First-principles data

According to HSE06 hybrid DFT, a Cl-on-O substitution (ClO) in trigonal lithium niobate (remark: further charges may be stable) has an emission width at 300 K (hole capture at charge 0) of 0.66 eV.
At the HSE06 hybrid DFT level, the (001) surface of C12H8CoN2O6 [C2/c] (ending in C over HN, from the bulk band edges) shows an ionization energy of 6.38 eV.
At the r2SCAN+rVV10 with HSE06 band edges level, Zr on La's site in rock-salt LaP [Fm-3m] (in the growth that favours it most) shows a formation energy with Fermi level at valence band top (charge +1) of 0.16 eV and a formation energy with Fermi level at valence band top (charge 0) of 0.29 eV.
At the r2SCAN meta-GGA level, the (110) face of BiNiSe (bismuth nickel selenide) [P213] (terminated by a half-occupied layer of Se over Ni) shows a tensile surface stress averaged over directions of 1.4 N/m.
According to HSE06 hybrid DFT, the (20-1) face of SmK2P2S7 [C2] (terminated by S over SmS3, from the bulk band edges) (remark: 4f levels left out) has an ionization energy of 6.14 eV.
According to r2SCAN+rVV10, the (0001) surface of Bi4As2S3 [P-3m1] (ending in S over Bi, from the bulk band edges) has an ionization energy of 6.04 eV.
At the r2SCAN meta-GGA level, the (112) face of La2AuGaAl6 intermetallic [P4mm] (terminated by 2 Al over La2Al4) shows a work function of 4.03 eV.
According to HSE06 hybrid DFT, a Cu-on-Be substitution (CuBe) in wurtzite beryllium oxide has a zero phonon line (electron capture at charge 0) of 5.45 eV, a relaxation energy (electron capture at charge 0) of 1.05 eV, a mean phonon energy (electron capture at charge 0) of 109 meV, a lower bound on the Huang Rhys factor (electron capture at charge 0) of 9.6, a classical barrier to nonradiative capture (electron capture at charge 0) of 4.62 eV and an emission peak if radiative (electron capture at charge 0) of 4.40 eV.
At the r2SCAN+rVV10 level, SrRuP [P4/nmm] shows a volume of 24.0 Å³/atom.
At the r2SCAN with HSE06 band edges level, Dy on In's site in Ra2In2O5 [Ima2] (site 4a at 0 0 0.5, in the growth that favours it most) (remark: Its formation energy is below zero at every Fermi level, so either the crystal takes up this defect in bulk, or a competing phase that would limit it isn't listed) shows a formation energy with Fermi level in mid gap of -0.34 eV.
According to PBE0, a F-on-O substitution complexed with a N-on-O substitution (FO–NO) in rhombohedral lanthanum aluminate [R-3c] has a binding energy (positive if they attract) (F_O(+1) + N_O(+4) → F_O–N_O(+5)) of -0.22 eV, a binding energy (positive if they attract) (F_O(+1) + N_O(+3) → F_O–N_O(+4)) of -0.40 eV, a binding energy (positive if they attract) (F_O(+1) + N_O(0) → F_O–N_O(+1)) of 0.13 eV and a binding energy (positive if they attract) (F_O(+1) + N_O(-1) → F_O–N_O(0)) of 0.20 eV.
At the r2SCAN+rVV10 with HSE06 band edges level, an Ag-on-Nb antisite defect (AgNb) in NbAg3Se2S2 [Cmm2] (remark: further charges may be stable) shows a zero phonon line (electron capture at charge 0) of 1.32 eV, a relaxation energy (electron capture at charge 0) of 0.08 eV, an emission peak if radiative (electron capture at charge 0) of 1.24 eV and an emission width at 300 K (electron capture at charge 0) of 0.15 eV.